First-principles data

At the ωB97M-V//r2SCAN+rVV10 level, the reaction Si-H* + BCl3 → Si-Cl* + BHCl2 on Si(100)-(2×1), with one H on each dimer atom (1.18 nm² cell) (remark: not checked against measurements) shows a ΔE_r for forming the adsorbed products from the non-interacting reactants of -0.41 eV, a reaction energy from the separated reactants to the separated products of -0.26 eV and an E_des of the gaseous product of 0.16 eV.
According to RPBE//rev-vdW-DF2, the reaction Al(N(CH3)2)2* + RuCl2(CO)3* → Al(N(CH3)2)2Cl* + RuCl(CO)3* on Al-terminated RuAl(100) (remark: this method puts whole depositions too far uphill) has a Δ_rE for separately adsorbed species of -0.85 eV.
At the optB88-vdW//rev-vdW-DF2 level, cyclo[CCHCH(O)CHCHCH]* → cyclo[CCCH(O)CHCHCH]* + H* on Mo(110) (remark: not checked against measurements) shows a Δ_rE for separately adsorbed species of -0.05 eV.
According to rev-vdW-DF2, the reaction SiI3* → SiI2* + I* on Si-terminated ZrSi2(021) (axes c < a < b) (remark: not checked against measurements) has a Δ_rE for separately adsorbed species of -0.94 eV.